Computed values

According to DD-PBE0 on HSE06 geometries, N on Si's site next to Pt on Si's site in diamond cubic Si (space group Fd-3m) (charge 0, spin 1/2, about C1 symmetry, nucleus: Si with 4 Si at 2.35 to 2.38 Å, 3.81 Å from the atom with the most spin) (remark: this charge is never the stable one) has a net spin within the atom's Voronoi cell of 0.039 electrons.

According to PBEsol on r2SCAN+rVV10 geometries, oxygen-deficient Y-doped rutile TiO2 (2 Ti-site Y and 1 O vacancy in 8 f.u.) (lowest-energy configuration found, (001) film under 0% biaxial strain, space group Imm2, ideal rutile axes with a ≤ b) (remark: not checked against measurements) has an average titanium Born charge along a of 5.16 e, a mean Ti BEC along b of 5.16 e, a mean Ti Born charge Z* parallel to the c axis of 5.91 e, an average yttrium Born charge along a of 4.06 e, a mean Y BEC along b of 4.06 e and a mean Y Born charge Z* parallel to the c axis of 4.74 e.

According to PBEsol + Boltzmann transport, D019 Al3Y(0001) roughened by 0.5 monolayer of its own atoms on random lattice sites (2-sample average, 137 Å² lateral cell) (remark: the same calculation in r2SCAN missed its lab check on pure metals) has a diffuse scattering fraction 1 - p (0 for specular scattering) of 0.722 and a Δρ·d per surface, thick-film limit of 43.99 μΩ cm nm.

At the r2SCAN+rVV10//rev-vdW-DF2 level, CH2CH2CH2C on the (211) surface of iridium (remark: the same calculation in rev-vdW-DF2 missed its lab check) shows an E_f (vs. CH4(g), H2(g)) of 2.02 eV.

At the hybrid DFT (HSE06) level, Cr_i migration in AlN (path: the lowest for long-range travel within one plane, charge +3) (remark: a rival form or path lies close; not checked against measurements) shows a migration volume (positive if pressure raises the barrier) of 4.0 Å^3.

At the ωB97M(2)//PBE0-D3(BJ) level, the gas-phase reaction SiCpMe3 → SiMe3 + Cp (remark: not checked against measurements) shows a BDE at 298 K of 326.8 kJ/mol.

At the HSE06-D3(BJ)//r2SCAN+rVV10 with a CCSD(T) cluster correction level, the etch step (*O)3Ti(OH) + HF(g) + H2O(g) → (*O)3TiF + H2O(g) + H2O(g) (HF replacing OH, with H2O as the proton's relay; Ti in place of the reacting Si atom) on (101) surface of α-cristobalite SiO2 with a single-silanol density of 4.9 nm⁻² (1.63 nm² slab model) (remark: not checked against measurements; a lower adsorbed state, with the proton already passed, may exist) shows an E_coads (both molecules before reaction, negative when bound) of -1.35 eV.

At the harmonic transition-state theory on rev-vdW-DF2 level, the reaction Al(N(CH3)2)(CH3)2* → Al(N(CH3)2)(CH3)* + CH3* on Al-terminated γ-TiAl(110) (remark: this method missed its lab check on barriers; no saddle was found on the path) shows a 300 °C reverse rate constant per site at unit coverages, log10(k/s⁻¹) of 10.5 and a common logarithm of the reaction probability per molecule striking the surface from the gas at 300 °C of 0.0.

At the DFT (r2SCAN) level, an O atom (bonded to 2 In and 1 Ga; to 3 In and 1 Ga without the defect; 2.63 Å from the defect) at an O vacancy holding one H (charge -1; as H on metal; the missing O was bonded to 2 In and 2 Ga; nearest metals Ga at 2.0 Å, In at 2.2 Å, In at 2.4 Å, Ga at 2.5 Å and Ga at 3.3 Å) in amorphous In-Ga oxide (In:Ga = 3:1) (remark: such values missed their lab check; a learned potential made the glass; it may ionize in a larger cell; metals trap two of the electrons, and in HSE06 such forms are almost never as stable as charge +1; includes a lasting rearrangement of the glass) shows a nuclear quadrupole coupling constant C_Q of ¹⁷O of -3.34 MHz and an EFG tensor asymmetry of 0.39.

According to ωB97X-D3(BJ), the transition state of the gas-phase ligand exchange Rh(acac)(cod) + AlH3 → RhH(cod) + AlH2(acac) (singlet path, step 2 of 2; acac: acetylacetonate, cod: 1,5-cyclooctadiene) has a magnitude of the imaginary vibrational frequency of 68 cm^-1, a Rh–Al bond length (additional bond between the reactants) of 2.67 Å, a bond order (Mayer) of the additional Rh···Al bonding interaction between the reactants of 0.38 and a Hirshfeld partial charge summed over the first reactant's atoms of 0.19 e.

According to LAK on r2SCAN geometries, a Zn atom (bonded to 5 O at 1.92 to 2.21 Å) in amorphous phase of In-Ga-Zn-O with 3:1:2 cation stoichiometry (pristine structure from quench run 1) (remark: such values missed their lab check; a learned potential made the glass) has a ⁶⁷Zn quadrupolar coupling constant C_Q of 26.9 MHz.

According to PBEsol on HSE06 geometries, the N-As pair (N_i–As_Si) in 4H-SiC (4H polytype, charge +1, spin 1/2, on the quasi-cubic site of Si, about C1 symmetry, nucleus: C with 4 Si at 1.85 to 1.90 Å, 2.76 Å from the atom with the most spin) has a ¹³C Fermi contact term a of 14.8 MHz, a dipolar part of the ¹³C hyperfine interaction, (A∥ − A_iso)/2 of 2.78 MHz and a net spin within the atom's Voronoi cell of 0.027 electrons.

At the r2SCAN + harmonic transition-state theory level, an N vacancy near the interface of Si3N4 deposited on the polar faces of GaN (0.8 Å into the GaN from interface 2, the N face, (000-1), of GaN against Si3N4, total charge +1, reaction: the N vacancy + H2 → 2 H on its cations) (remark: one path at one site in one model; the H2 is bound to the site; only H's modes are counted, with one too many at the saddle; no tunnelling; not checked against measurements) shows a reverse-rate isotope ratio, H over D, at T = 125 °C of 1.3 and a reverse-rate isotope ratio, H over D, at T = 400 °C of 1.1.

According to DFT-PBEsol, CaTiO3 in its perovskite form ((111) film at +2% biaxial strain, space group Pc, pseudocubic axes a ≤ b ≤ c, single domain at 0 K and fixed strain) (remark: the same calculation in r2SCAN+rVV10 missed its lab check; the cell is polar, so this may be a frozen ferroelectric's response; r2SCAN+rVV10 overestimates undoped CaTiO3's permittivity) has a lowest principal static dielectric constant of 85.2, a middle eigenvalue of the static dielectric tensor of 235 and a static relative permittivity εr (maximum principal value) of 256.

At the ωB97X-D3(BJ) level, the gas-phase reaction AlCl3 + HI → AlCl2I + HCl shows a d(Al-Cl) for the reacting bond of reactant 1 of 2.07 Å, a BO_Mayer(Al–Cl) of the reacting bond in reactant 1 of 1.27, a q_Hirshfeld(Al) in the first reactant of 0.54 e, a H–I interatomic distance for the bond undergoing reaction in the second reactant of 1.61 Å and a Mayer's bond order for the reacting hydrogen-iodine bond in the second-listed reactant of 0.99.

At the binary-encounter-Bethe (BEB) theory on Hartree-Fock orbitals with an ωB97M-V threshold level, gaseous GaMe2(GeH3) (name: (germyl)dimethylgallium) (remark: not checked against measurements) shows a peak electron-impact total ionization cross section (TICS) of 13.8 Å² and an electron energy at which the ionization cross section peaks of 66 eV.

According to DFT (r2SCAN), an In atom (bonded to 5 O at 2.09 to 2.19 Å) in amorphous phase of In-Ga-Zn-O with 4:2:3 cation stoichiometry (pristine structure from quench run 3) (remark: such values missed their lab check, which had only other elements; a learned potential made the glass) has a ¹¹⁵In quadrupole coupling C_Q (eQV_zz/h) of 124 MHz and an EFG tensor asymmetry of 0.85.

According to DFT (r2SCAN), a N antisite on the Si site in β-Si3N4 (charge state +1) (remark: such values missed their lab check; the frozen core may make Si's shifts 10 to 20% too large) has an initial-state Si 2p BE shift vs. the perfect crystal (avg. of 4 atoms, 2.9 Å from defect center) of 0.73 eV and an initial-state Si 2p BE shift vs. the perfect crystal (avg. of 4 atoms, 3.0 Å from defect center) of 0.76 eV.

According to DFT (r2SCAN), the vacancy-Si pair (Va_O–Si_Ga) in InGaZnO4 (space group P2/m) (Ga and Zn ordered in rows, charge +1, C1 but nearly Cs symmetry, local vibrational mode: the highest of 4, mainly a stretch of O-Si) (remark: its lab check passed, but had no case like this) has a harmonic frequency ω of 913 cm^-1, a wavenumber ν̃ in the harmonic approximation (Si-30 replacing Si-28 on the defect's Si site) of 900 cm^-1 and a harmonic LVM frequency with one ¹⁶O located 1.63 Å from the defect Si replaced by ¹⁸O of 891 cm^-1.

At the rev-vdW-DF2 level, the reaction Rh(acac)(CO)2* → Rh(CH3C(O)CHC(CH2)O)(CO)2* + H* on Rh(111) precovered with 3.8 NH per nm² (1.57 nm² cell, acac: acetylacetonate) shows a transition-state C–H bond length for the bond being broken of 1.39 Å, a rigid-slab imaginary frequency at the first-order saddle point, given as a positive number of 632 cm^-1, a Bader charge on the adsorbate in the transition state (net) of -0.56 e and a zero-point energy contribution to the forward activation barrier of -0.16 eV.

According to CCSD(T)//ωB97X-D3(BJ), PtOBr2 → PtOBr + Br (gas phase) (remark: not checked against measurements; includes a large, rough spin-orbit shift; a ground state's spin is unsure) has a 0 K bond dissociation energy of 1.62 eV.

According to HSE06 on r2SCAN geometries, an O atom (neighbours In at 2.09 Å (which has 4 O), In at 2.19 Å (5 O), In at 2.37 Å (6 O), In at 2.46 Å (6 O); 2.35 Å from the defect) at an O vacancy (charge +1; the missing O was bonded to 4 In; nearest metals In at 2.0 Å, In at 2.2 Å, In at 2.3 Å, In at 2.7 Å and In at 3.4 Å) in amorphous In2O3 (remark: a learned potential made the glass; it may ionize in a larger cell; this form is never the stable one in HSE06) has a s-like net spin within the atom's PAW radius of 0.005 electrons and a p component of the local spin magnetization in the PAW sphere of 0.043 electrons.

At the LAK level, HgCd2 (space group I4/mmm) (at the r2SCAN equilibrium geometry) shows a ballistic conductance per unit area across the (001) plane of 0.658 ×10¹⁵ S/m², a ballistic conductance per unit area across the (100) plane of 0.653 ×10¹⁵ S/m², a ballistic conductance per unit area across the (110) plane of 0.666 ×10¹⁵ S/m², a ballistic conductance per unit area across the (101) plane of 0.677 ×10¹⁵ S/m² and a ballistic conductance per unit area across the (111) plane of 0.681 ×10¹⁵ S/m².

According to r2SCAN+rVV10, a substrate-free HfO2 film 6 cation layers thick, cut parallel to the (001) plane of the monoclinic P21/c crystal (both in-plane lattice parameters strained by +1.5%, bare faces) (remark: not checked against measurements) has a surface energy (mean of both faces, relative to the equally strained crystal) of 2.1 J m-2, an energy above the unstrained bulk P21/c phase of 605.5 meV per cation, a bulk energy change from the unstrained monoclinic (P21/c) phase to the parent crystal at the slab's strain of 21.6 meV per cation and an absolute difference in E_vac between the top and bottom surfaces of 0.00 eV.